| Compound | Symmetry | Case | Theory | Remark | Formation energy [eV] |
|---|---|---|---|---|---|
| plutonium ditelluride (PuTe₂) | No. 129 | Va_Te⁰ (8-fold site), Te-rich environment, 24 atoms per supercell | HSE06 | doubtful: it includes the strain energy of another functional's geometry | 0.26 |